Computed values

oxygen vacancy in amorphous In–Ga–Zn–O (In:Ga:Zn = 2:3:1); DD-PBE0 (remark: a learned potential made the glass; not checked against measurements); site-to-site spread (SD) of the lowest single-jump vacancy barrier, q = +2 0.49 eV
an O vacancy holding one H in amorphous In-Sn-Zn oxide (In:Sn:Zn = 3:1:2); DD-PBE0 (remark: a learned potential made the glass; not checked against measurements; in r2SCAN it would probably ionise first at some sites); standard deviation across sites of the minimum activation energy for a single hop of H from a metal to a hydroxyl, in the +1 charge state 0.57 eV; standard deviation of the easiest single hop's barrier height over sites, for H hopping from metal to metal in charge state +1 0.75 eV
V_O defect in amorphous In-Ga oxide, In/Ga = 1/1; HSE06 (remark: a learned potential made the glass; not checked against measurements); site-to-site spread (SD) of the lowest single-jump vacancy barrier, q = +2 0.32 eV
O vacancy with two H inside, in amorphous InGaZnO (cation ratio In:Ga:Zn = 2:1:3); HSE06 (remark: a learned potential made the glass; not checked against measurements; a larger cell would probably lower r2SCAN's barrier at some sites); standard deviation over sites of the lowest single-jump migration barrier (two metal–H to one metal–H plus OH, charge 0) 0.36 eV
O vacancy with two H inside, in amorphous InGaZnO (cation ratio In:Ga:Zn = 1:2:1); HSE06 (remark: a learned potential made the glass; not checked against measurements; a larger cell would probably lower r2SCAN's barrier at some sites); scatter across sites (one standard deviation) of the lowest single-hop barrier to association of two cation-bound H atoms into H₂ in charge state 0 0.24 eV
interstitial H in amorphous In-Ga oxide (In:Ga = 3:1); HSE06 (remark: a learned potential made the glass; not checked against measurements; in r2SCAN it would probably ionise first at some sites); standard deviation of the easiest single hop's barrier height over sites, for H hopping from metal to metal in charge state -1 0.33 eV
O vacancy with two H inside, in amorphous InGaZnO (cation ratio In:Ga:Zn = 10:1:1); HISS (remark: a learned potential made the glass; not checked against measurements; a larger cell would probably lower r2SCAN's barrier at most sites); scatter across sites (one standard deviation) of the lowest single-hop barrier to association of two cation-bound H atoms into H₂ in charge state 0 0.31 eV
an O vacancy holding two H in amorphous In-Ga-Zn oxide (In:Ga:Zn = 3:1:1); HISS (remark: a learned potential made the glass; not checked against measurements; a larger cell would probably lower r2SCAN's barrier at most sites); scatter across sites (one standard deviation) of the lowest single-hop barrier to association of two cation-bound H atoms into H₂ in charge state 0 0.26 eV
hydrogen interstitial defect in amorphous In-Ga-Zn oxide of metal composition In:Ga:Zn = 2:2:1; HISS (remark: a learned potential made the glass; not checked against measurements); σ of the lowest one-hop proton barrier to another O over sites, charge +1 0.23 eV
interstitial H in amorphous Ga2O3; r²SCAN (remark: a learned potential made the glass; not checked against measurements; in r2SCAN it would probably ionise first at some sites); standard deviation of the easiest single hop's barrier height over sites, for H hopping from metal to metal in charge state -1 0.46 eV
interstitial H in amorphous In-Ga-Zn oxide (In:Ga:Zn = 4:1:1); HSE06 (relaxed in HSE06) (remark: a learned potential made the glass; not checked against measurements; in r2SCAN it would probably ionise first at some sites); standard deviation of the easiest single hop's barrier height over sites, for H hopping from metal to metal in charge state -1 0.36 eV
O vacancy with two H inside, in amorphous InGaZnO (cation ratio In:Ga:Zn = 3:2:1); DD-PBE0 (remark: a learned potential made the glass; not checked against measurements; in r2SCAN it would probably ionise first at some sites; a larger cell would probably lower r2SCAN's barrier at some sites); scatter across sites (one standard deviation) of the lowest single-hop barrier to association of two cation-bound H atoms into H₂ in charge state 0 0.23 eV
interstitial H in amorphous Ga-Zn oxide (Ga:Zn = 1:1); HISS (remark: a learned potential made the glass; not checked against measurements; in r2SCAN it would probably ionise first at some sites; a larger cell would probably lower r2SCAN's barrier at some sites); standard deviation across sites of the minimum activation energy for a single hop of H from a metal to a hydroxyl, in the -1 charge state 0.45 eV
an O vacancy holding one H in amorphous In-Ga oxide (In:Ga = 2:1); HISS (remark: a learned potential made the glass; not checked against measurements; in r2SCAN it would probably ionise first at some sites); standard deviation of the easiest single hop's barrier height over sites, for H hopping from metal to metal in charge state +1 0.69 eV; standard deviation across sites of the minimum activation energy for a single hop of H from a metal to a hydroxyl, in the +1 charge state 0.41 eV
an O vacancy holding two H in amorphous InGaZnO4 (cooled at 3 K/ps); HSE06 (remark: a learned potential made the glass; not checked against measurements; in r2SCAN it would probably ionise first at some sites); standard deviation of the easiest single hop's barrier height over sites, for H hopping from metal to metal in charge state 0 0.33 eV; standard deviation over sites of the lowest single-jump migration barrier (two metal–H to one metal–H plus OH, charge 0) 0.44 eV; scatter across sites (one standard deviation) of the lowest single-hop barrier to association of two cation-bound H atoms into H₂ in charge state 0 0.15 eV
H_i defect in amorphous In-Zn oxide, cation ratio In:Zn = 2:1; DD-PBE0 (remark: a learned potential made the glass; not checked against measurements; only 9 of 32 sites gave a value; in r2SCAN it would probably ionise first at most sites; a larger cell would probably lower r2SCAN's barrier at most sites); standard deviation across sites of the minimum activation energy for a single hop of H from a metal to a hydroxyl, in the -1 charge state 0.38 eV
O vacancy with two H inside, in amorphous InGaZnO (cation ratio In:Ga:Zn = 2:1:2); HISS (remark: a learned potential made the glass; not checked against measurements); standard deviation of the easiest single hop's barrier height over sites, for H hopping from metal to metal in charge state 0 0.14 eV
oxygen vacancy in amorphous In–Ga–Zn–O (In:Ga:Zn = 1:4:1); DD-PBE0 (remark: a learned potential made the glass; not checked against measurements; in r2SCAN it would probably ionise first at most sites; a larger cell would probably lower r2SCAN's barrier at most sites); site-to-site spread (SD) of the lowest single-jump vacancy barrier, q = 0 0.65 eV
V_O-2H complex in a-InZnO with In:Zn = 1:3; HISS (remark: a learned potential made the glass; not checked against measurements); standard deviation of the easiest single hop's barrier height over sites, for H hopping from metal to metal in charge state 0 0.34 eV
hydrogen interstitial defect in amorphous In-Ga-Zn oxide of metal composition In:Ga:Zn = 2:1:1; HSE06 (relaxed in HSE06) (remark: a learned potential made the glass; not checked against measurements; only 8 of 32 sites gave a value; in r2SCAN it would probably ionise first at some sites; a larger cell would probably lower r2SCAN's barrier at most sites); standard deviation across sites of the minimum activation energy for a single hop of H from a metal to a hydroxyl, in the -1 charge state 0.34 eV
interstitial H in amorphous In-Ga-Zn oxide (In:Ga:Zn = 1:3:6); HSE06 (remark: a learned potential made the glass; not checked against measurements); σ of the lowest one-hop proton barrier to another O over sites, charge +1 0.22 eV
V_O-2H complex in a-GaZnO with Ga:Zn = 2:1; HSE06 (relaxed in HSE06) (remark: a learned potential made the glass; not checked against measurements); standard deviation of the easiest single hop's barrier height over sites, for H hopping from metal to metal in charge state 0 0.29 eV; scatter across sites (one standard deviation) of the lowest single-hop barrier to association of two cation-bound H atoms into H₂ in charge state 0 0.28 eV; standard deviation over sites of the lowest single-jump migration barrier (two metal–H to one metal–H plus OH, charge 0) 0.41 eV
interstitial H in amorphous In-Zn oxide (In:Zn = 1:2); HISS (remark: a learned potential made the glass; not checked against measurements; in r2SCAN it would probably ionise first at some sites; a larger cell would probably lower r2SCAN's barrier at some sites); standard deviation of the easiest single hop's barrier height over sites, for H hopping from metal to metal in charge state -1 0.40 eV
H interstitial in amorphous In₂O₃; HISS (remark: a learned potential made the glass; not checked against measurements; in r2SCAN it would probably ionise first at some sites; a larger cell would probably lower r2SCAN's barrier at some sites); standard deviation of the easiest single hop's barrier height over sites, for H hopping from metal to metal in charge state -1 0.55 eV